DFT-r2SCAN run on MgZnO2 (Pmc21) with Al on 12.5% of the Mg sites (2.6×10²¹ cm⁻³), ordered alloy, periodic array of neutral dopants, at the undoped r2SCAN lattice, no spin-orbit coupling (remark: the same calculation in HSE06 missed its lab check) finished: optical effective mass along a of the undoped host in the rigid-band approximation at the same electron concentration = 0.591 m_0, rigid-band optical effective mass of the undoped host along the b axis at the same electron density = 0.612 m_0, conductivity effective mass along c (pristine host, rigid-band model, same electron density) = 0.599 m_0
DFT-r2SCAN run on amorphous In-Ga-Zn oxide (In:Ga:Zn = 2:1:2), metal with a share of the trapped electrons at interstitial H (charge -1; with two electrons trapped on metals) (remark: such values missed their lab check; a learned potential made the glass; some sites may ionize in a larger cell; most sites include a lasting rearrangement of the glass; most sites are probably less stable than at charge +1) finished: ⁷¹Ga QCC magnitude (C_Q), avg. of 4 sites where the metal is Ga = 15.2 MHz, ⁷¹Ga nuclear quadrupole coupling constant C_Q (smallest absolute value, 4 sites with Ga in that position) = 8.7 MHz, max abs(C_Q) of ⁷¹Ga for 4 sites with Ga as that atom = 21.4 MHz, 1σ spread of the ⁷¹Ga NQCC (C_Q, absolute value) across 4 Ga-occupied sites = 6.3 MHz
HSE06 on r2SCAN geometries run on non-crystalline In–Ga–Zn oxide with [In]:[Ga]:[Zn] = 2:3:1, Zn atom (bonded to 4 O; 2.16 Å from the defect) at an O vacancy (charge +2; the missing O was bonded to 2 Ga and 1 Zn; nearest metals Zn at 2.2 Å, In at 2.5 Å, Ga at 2.7 Å, Ga at 3.0 Å and Zn at 3.2 Å) (remark: such values missed their lab check; a learned potential made the glass) finished: C_Q (e²qQ/h) of ⁶⁷Zn = 25.9 MHz
PBEsol ΔSCF on r2SCAN+rVV10 geometries run on clean W(110) surface, C atom (bonded to H and 2 C, and to W of the surface; C-C 1.48 to 1.49 Å, C-surface W 2.22 Å) of intact adsorbed Mo(C6H6)2, coverage 0.88 per nm² (remark: not checked against measurements; partly dissociated, with a bond stretched by over 18%) finished: core-level C 1s binding-energy shift (relative to C bonded to H, 2 C and Mo in gaseous Mo(C6H6)2, after adding the adsorbate-free surface's work function) = -1.39 eV
r2SCAN+rVV10 run on hydroxylated hexagonal-phase La2O3 (0001) (OH coverage = 10.0 nm⁻²), reaction O-H* + O-La(OH)2* → (O)2La(OH)* + H2O (condensation; following O-H* + LaCp3 → O-La(C5H5)2* + CpH and then O-La(C5H5)2* + H2O → O-La(C5H5)(OH)* + CpH and then O-La(C5H5)(OH)* + H2O → O-La(OH)2* + CpH; the grafted La is bonded to one O and two OH of the surface), 1.20 nm² cell finished: d(H–O) at the TS (bond formed) = 1.08 Å, d(O–H) at the TS (bond cleaved) = 1.42 Å, TS bond length of the shorter of the two La–O bonds that are cleaved = 2.61 Å, R(La-O) in the transition-state geometry, longer of the two bonds broken = 4.04 Å, lower bound on ν_imag at the transition state = 57 cm^-1
RPBE//rev-vdW-DF2 run on Al(N(CH3)2)2F on Al-terminated Ni2Al3(10-11) (remark: the same calculation in rev-vdW-DF2 missed its lab check on binding energies) finished: Gibbs free energy change on adsorption (harmonic) at 200 °C and 10 Pa = -0.34 eV, Gibbs free energy change on adsorption (harmonic) at 300 °C and 10 Pa = -0.01 eV, Gibbs free energy change on adsorption (harmonic) at 400 °C and 10 Pa = 0.30 eV
DFT-r2SCAN run on non-crystalline In–Ga–Zn oxide with [In]:[Ga]:[Zn] = 1:2:1, O atom (bonded to 1 In, 2 Ga and 1 Zn; 3.29 Å from the defect) at an O vacancy (charge +2; the missing O was bonded to 2 In, 1 Ga and 1 Zn; nearest metals In at 2.3 Å, In at 2.5 Å, Ga at 2.5 Å, Zn at 2.5 Å and In at 3.3 Å) (remark: not checked against measurements; a learned potential made the glass; without the cell's charged background, about 0.2 eV higher per unit of positive charge; with the core hole its sign may differ) finished: initial-state O 1s core-level binding energy shift relative to the O average in the defect-free film = 0.16 eV, initial-state O 1s core-level binding energy shift relative to the same atom in the defect-free structure = 0.07 eV
DFT-HSE06 run on substitutional S_Si near the interface of Si3N4 with an Si(001) substrate, 3.3 Å into the Si from interface 1 (remark: one site in one model; shallow levels aren't counted) finished: equilibrium trap charge state with EF at Ev of Si = 2 e, equilibrium defect charge for the Fermi level at EC of Si = 0.00 e
r2SCAN+rVV10//rev-vdW-DF2 run on dissociation of adsorbed Rh(acac)(CO)2 into Rh(CO)2* and acac* on rhodium(111) bearing a CO precoverage of 3.8 nm⁻², 1.57 nm² cell, acac: acetylacetonate (remark: the same calculation in rev-vdW-DF2 missed its lab check on clean surfaces' barriers; the slab's lower magnetic state isn't used) finished: energy barrier for the surface reaction from the adsorbed initial state = 0.99 eV, transition-state energy relative to the gas-phase reactant = -3.21 eV, TS energy shift, covered minus clean surface, gas-referenced = -0.22 eV
r2SCAN on HSE06 geometries run on HfO4Zr (Pc, No. 7), pair made of substitutional yttrium on the zirconium site and substitutional yttrium on the zirconium site, polar orthorhombic phase, Hf and Zr in alternate (001) planes, charge -1, spin 1/2, about C1 symmetry, nucleus: Hf with 7 O at 2.09 to 2.25 Å, 2.1 Å from the atom with the most spin (remark: this charge is never the stable one) finished: N↑ − N↓ in the atom's Voronoi cell = -0.012 electrons
r2SCAN on r2SCAN+rVV10 geometries run on clean Ru(0001) surface, N atom (bonded to 2 C and Zr) of intact adsorbed Zr(NEtMe)4, coverage 0.63 per nm² (remark: the hole is probably overscreened in this small cell; a charge-transfer final state, so the main line may lie higher) finished: N Bader charge (core-hole state, incl. hole charge) = -1.20 e, Bader electrons gained by the adsorbate upon core-hole creation (overestimates the charge transfer) = 0.68
DFT-PBEsol run on B3 (zinc blende) Zn0.67Mg0.33O with 2.08% of the anion sites substituted by Se, stress-free, one quasi-random Zn32Mg16O47Se cell (remark: the same calculation in HSE06 missed its lab check) finished: calculated energy band gap (counting any defect levels) = 1.14 eV
RPBE run on nickel cluster containing 4 atoms, supported on platinum(111), unreacted with the surface (remark: the same calculation in r2SCAN+rVV10 missed its lab check) finished: energy of the heaped or upright form relative to the flat-lying form = 0.52 eV
rev-vdW-DF2 run on CH3C(CH2)NCHCH adsorbed on Ni/Si-terminated NiSi(010) (axes b < a < c) finished: Bader charge on the adsorbate (net) = -1.54 e, ΔWF on adsorption, 1.16 nm² per adsorbate = -1.13 eV, wavenumber of the stiffest harmonic adsorbate mode = 3052 cm^-1
optB86b-vdW on r2SCAN geometries run on ZrC (Fm-3m), Ta migration by the vacancy mechanism, on Zr's site, paired with a vacancy of Zr (remark: the same calculation in r2SCAN missed its lab check; a lower path may be missing) finished: activation energy for diffusion with a frozen-in vacancy concentration = 5.34 eV
DLPNO-CCSD(T)/CBS//B3LYP-D4 plus ωB97M-V/SMD solvation run on cleavage of the Si–Br bond in the Si(SiH3)3–Br cluster model of halogen-etched silicon by OH⁻ in aqueous solution, 1 further explicit water, etchant at 1 mol/L, direct path with no adduct (remark: this method missed its lab check; no saddle was found, so a constrained structure stands in for it; in ωB97M-V/SMD it lies below a neighboring minimum, so is no barrier from that side; with so few waters the separated reactants lie too high, so the etchant seems too reactive) finished: G(TS) − G(separated reactants) at 25 °C for forming Si-O, breaking Si-Br and transferring H = 31.6 kJ mol⁻¹
r2SCAN + transition-state theory run on H interstitial in amorphous In-Al-Zn-O (In:Al:Zn = 3:1:2), 154-atom sample no. 1 (remark: a learned potential made the glass; the activation energy is too high, to judge by measurements on In-Ga-Zn oxides) finished: log D (base 10, D in cm²/s) for the +1 charge state at 100 °C = -18.4, log D (base 10, D in cm²/s) for the +1 charge state at 200 °C = -14.8, log D (base 10, D in cm²/s) for the +1 charge state at 300 °C = -12.5, log D (base 10, D in cm²/s) for the +1 charge state at 400 °C = -10.8
DFT-r2SCAN run on Cu (Fm-3m, No. 225), (100) cleavage through a layer of interstitial He, 3.92 He per nm² or 1 per 4 primitive cells of the plane, neutral cell, cut between atomic planes 1.79 Å apart, with He in the crystal before cleaving finished: He Bader charge = -0.11 e, minimum He-Cu distance = 1.819 Å, length increase ΔL perpendicular to the sheet = 0.41 Å
DFT-r2SCAN run on 3C-SiC (space group F-43m) doped with 3.0×10²¹ cm⁻³ Zn occupying 6.25% of the C sites, periodic array of neutral dopants, at the undoped r2SCAN lattice, no spin-orbit coupling (remark: not checked against measurements) finished: doping-induced shift ΔE of the lowest sublevel of the split CB edge for minority-spin electrons = -0.119 eV, minority-spin spectral weight of the lowest CBM sublevel = 28 %, ΔE on doping, 2nd-lowest split CBM level (minority spin) = 0.356 eV, spectral weight of the second-lowest-energy component of the split conduction band minimum in the minority-spin channel = 63 %
r2SCAN on HSE06 geometries run on β-Ga2O3, substitutional molybdenum on the gallium site, charge +1, spin 1, on the Ga site with 6 O at a mean 2.00 Å, about C1 symmetry, nucleus: Ga with 6 O at 1.92 to 2.08 Å, 3.09 Å from the atom with the most spin (remark: the isotropic part lacks core polarization; in a test radical the isotropic part was over 25% off the all-electron value) finished: isotropic hf interaction constant a of ⁶⁹Ga = 93.5 MHz, dipolar hyperfine coupling T(⁶⁹Ga) (A∥ = A_iso + 2T) = 1.63 MHz
r2SCAN+rVV10 with HSE06 band edges run on MgSe2Zn (P-4m2, No. 115), tantalum interstitial defect, an ordered alloy (remark: a lower state may be missing; spin-orbit coupling matters here, and is left out; less sure for a partly filled d or f shell; a charge may not be stable; an unsure finite-size correction; the host's gap may be too narrow) finished: (+4/+3) transition level above the valence band = 0.09 eV, (+4/+3) transition level below the conduction band = 2.85 eV
r2SCAN+rVV10 run on shorted thin-film capacitor of wurtzite-structured Al0.67Sc0.33N(0001) with Ti-terminated TiN(111) as top and bottom electrodes, 8 cation planes thick, ordered alloy with zigzag chains of the rarer cation, rock-salt TiN strained to fit the film, abrupt single-domain model, polarized from bottom to top, with one N vacancy in the outermost layer at the top interface, one per 55 Å², neutral cell (remark: not checked against measurements; the electrode is strained by up to 5.6%) finished: shortest vacancy–Sc distance after geometry optimization = 2.24 Å, shortest vacancy–Al distance after geometry optimization = 1.99 Å
DFT-r2SCAN run on NNb (P-6m2, No. 187), substitutional manganese on the nitrogen site, rich limits set by the pure elements or spontaneous vacancies, ignoring other compounds (remark: not checked against measurements) finished: solution energy of Mn under Nb-rich conditions, relative to bulk Mn = 5.06 eV, solution energy of Mn under N-rich conditions, relative to bulk Mn = 7.72 eV
DFT-r2SCAN run on MgO (Fm-3m, No. 225), vacancy on the oxygen sublattice, net spin 1 μB at charge +1 and 0 μB at charge 0 (remark: such values missed their lab check) finished: PL FWHM (0 K, electron capture, initial charge +1) = 0.67 eV, 0 K emission peak width (FWHM) for capture of a VBM hole by the 0 charge state = 0.69 eV
r2SCAN+rVV10 run on (100)-oriented Si0.5Ge0.5 with a 2×1 surface whose dimer atoms each carry one H, etch step (*Ge)2(*SiH)Ge• + HCl(g) → (*Ge)2(*SiH)GeCl + H(g) (the dangling bond taking Cl from HCl), 1.22 nm² cell (remark: this method missed its lab check on barriers; one random arrangement of the alloy; semilocal DFT tends to lower or remove radicals' barriers) finished: activation barrier relative to the adsorbed reactants = 1.02 eV, transition-state energy relative to the separated reactants = 0.80 eV, reverse barrier from the adsorbed products = 0.05 eV, overall reaction barrier, taken as the greatest climb from any state to a later one on the energy profile including desorption = 1.02 eV
rev-vdW-DF2 on r2SCAN+rVV10 geometries run on a-SiO2 (normal density, bond-switching model), reaction Si-O + HBr → Si-Br + H-O of one molecule with one Si-O bond, at one 1.61 Å bond picked as typical, with the attacked Si bonded to 4 O, and the leaving O to 2 Si at an angle of 146° to the bond (remark: not checked against measurements; the glass is a bond-switching model) finished: relative energy ΔE of the reactant complex (free gas + empty glass = 0) = 1.20 eV
RPBE//r2SCAN+rVV10 run on bare cubic TaN(100), distorted, etch step HBr(g) → Br (on 1 Ta) + H (on 1 N) (HBr splitting its H-Br bond, starting over Ta and N), 1.54 nm² cell (remark: not checked against measurements; its electronic state is in doubt; the ideal slab's distortion is peculiar to this cell) finished: energy of the product relative to the separated reactants = -1.71 eV
r2SCAN+rVV10 run on polar orthorhombic (Pca21) Hf0.5Zr0.5O2 with Ga on 3.12% of the cation sites and F on 1.56% of the anion sites, stress-free, one quasi-random Zr16Hf15GaO63F cell, single domain, axis 1 the long one and 3 along the polarization as counted from fluorite (remark: not checked against measurements) finished: stiffness tensor element c11 = 371 GPa, stiffness tensor element c22 = 393 GPa, stiffness tensor element c33 = 390 GPa, stiffness tensor element c23 = 129 GPa, stiffness tensor element c13 = 108 GPa, stiffness tensor element c12 = 140 GPa
DFT-r2SCAN run on tetragonal GeO2, substitutional molybdenum on the germanium site, net spin 0 μB at charge +2 and 1 μB at charge +1 (remark: such barriers missed their lab check, and real ones can be far lower) finished: electron capture barrier Eb (classical, CCD, initial charge state q = +2) = 0.53 eV, Marcus barrier height for electron trapping at the defect with charge +2 = 0.75 eV, classical hole-capture energy barrier from the crossing of the configuration-coordinate curves, initial charge +1 = 0.18 eV, Marcus barrier height for hole trapping at the defect with charge +1 = 0.18 eV
r2SCAN on HSE06 geometries run on monoclinic O2Zr (P21/c, No. 14), pair made of substitutional niobium on the zirconium site and substitutional carbon on the oxygen site, charge 0, spin 1/2, on the O site with 4 Zr at a mean 2.21 Å, about C1 symmetry, nucleus: Zr with 6 O at 2.04 to 2.32 Å and 1 C at 2.27 Å, 2.27 Å from the atom with the most spin (remark: hardly checked against measurements for such a metal; this charge is never the stable one; the isotropic part lacks core polarization; in a test radical the isotropic part was over 25% off the all-electron value) finished: ⁹¹Zr anisotropic hyperfine coupling constant b (A∥ = a + 2b) = -5.37 MHz
transition-state theory on r2SCAN+rVV10 run on organosilicate glass (SiCOH) with one methyl group to each Si (modelled as Si22C22O33H66), reaction Si-CH3 + HBr → Si-Br + CH4 of one molecule with one Si-CH3 bond, at one 1.84 Å bond picked for a low transition state, with the attacked Si bonded to 3 O and 1 C, and the leaving C to 3 H and 1 Si at angles of 111°, 111° and 112° to the bond (remark: not checked against measurements; the glass is a bond-switching model; no tunnelling or back reaction) finished: lg A at 900 °C (prefactor A in s⁻¹, incl. ZPVE contribution) = 12.4
r2SCAN+rVV10 run on bare Ge(100), with buckled dimers (p(2×2)), Ru atom (bonded to 9 C, and to Ge of the surface) of intact adsorbed RuCp2, coverage 0.78 per nm² (remark: partly dissociated, with a bond stretched by over 18%) finished: minimum Ru–C bond length = 2.13 Å, largest bond length d(Ru–C) = 2.26 Å, Ru–Ge(surf) bond length = 2.51 Å, height relative to the topmost heavy atom of the surface before adsorption = 2.2 Å